Au4Cu4Ge [#139], (001) slab, 7.5 Å thin film by HISS (remark: doubtful: it includes the strain energy of another functional's geometry) => surface energy 1.04 J/m2
Al3CoRu2 [#123], (101) slab, 11.1 Å thin film by SevenNet-l3i5 (machine-learned potential) => surface energy 2.42 J/m2
Cl2IK3 [#164], (11-20) slab, 9.2 Å thin film by LDA (remark: doubtful: it includes the strain energy of another functional's geometry) => surface energy 0.28 J/m2
HfZn3Zr2 [#123], (110) slab, 7.0 Å thin film by AM05 (remark: doubtful: it includes the strain energy of another functional's geometry) => surface energy 2.13 J/m2
KBiTe2 [R-3m], (11-20) surface, 9.0 Å film by r²SCAN => surface energy 0.28 J/m2
AlCsTe2 [#15], (001) slab, 11.9 Å thin film by MS0 (remark: doubtful: it includes the strain energy of another functional's geometry) => surface energy 0.32 J/m2
Ca4PdAu2Ag [R-3m], (11-20) surface, 5.0 Å film by PET-OMat-S (machine-learned potential) => surface energy 0.48 J/m2
C3Si4Sn [#160], (11-20) slab, 8.3 Å thin film by PET-OMat-S (machine-learned potential) => surface energy 1.20 J/m2
AsInTeZn [#160], (11-20) slab, 10.7 Å thin film by LDA (remark: doubtful: it includes the strain energy of another functional's geometry) => surface energy 0.58 J/m2
SbTi3 [#221], (111) slab, 9.5 Å thin film by LDA (remark: doubtful: it includes the strain energy of another functional's geometry) => surface energy 1.52 J/m2
Pd8AuIn2 [Immm], (010) surface, 10.6 Å film by PBEsol => surface energy 1.59 J/m2
Ba2Ni2Rh [#166], (10-10) slab, 3.7 Å thin film by PBEsol (remark: doubtful: a label or description may not fit the structure that was computed) => surface energy 0.73 J/m2
N3Sc2Zr [#71], (001) slab, 9.5 Å thin film by r²SCAN => surface energy 2.79 J/m2
AgAl4Ge2La [#166], (10-10) slab, 4.9 Å thin film by LDA (remark: doubtful: it includes the strain energy of another functional's geometry) => surface energy 1.25 J/m2
Pt5Sc2Zn [#55], (100) slab, 13.9 Å thin film by WC (remark: doubtful: it includes the strain energy of another functional's geometry) => surface energy 2.35 J/m2
Ag4Al3 [#8], (010) slab, 5.9 Å thin film by PBEsol => surface energy 1.12 J/m2
AgMnSe2 [#164], (11-20) slab, 5.6 Å thin film by r²SCAN => surface energy 0.56 J/m2
LaOS [#64], (110) slab, 8.0 Å thin film by CHGNet 0.3.0 (machine-learned potential) => surface energy 0.53 J/m2
AuCu2Zn [#139], (100) slab, 5.6 Å thin film by PET-MAD-S 1.6 (machine-learned potential) => surface energy 1.39 J/m2
Ge2Mn6P [#189], (10-10) slab, 10.9 Å thin film by r²SCAN => surface energy 1.68 J/m2
Sc4ZrRh5 [P4/mmm], (110) surface, 9.1 Å film by r²SCAN => surface energy 1.73 J/m2
La3PAs2 [Immm], (100) surface, 8.6 Å film by WC (remark: doubtful: it includes the strain energy of another functional's geometry) => surface energy 1.23 J/m2
Fe3VZr2 [#194], (10-10) slab, 13.0 Å thin film by PBEsol (remark: doubtful) => surface energy 2.54 J/m2
As3B2In2Sb [#8], (010) slab, 3.7 Å thin film by PBEsol => surface energy 0.40 J/m2